crystal & space group & functional & result \\
\hline
triclinic Cl14 Po3 Zr3 & P1, No. 1 & HSE06+D3 & V/N 30.0 Å^3/atom \\
tetragonal As2 Cd2 Cs1 & I4/mmm, No. 139 & DFT (PBEsol) & density ρ 6.09 g cm⁻³; density of states at the Fermi energy 0.48 per eV per atom \\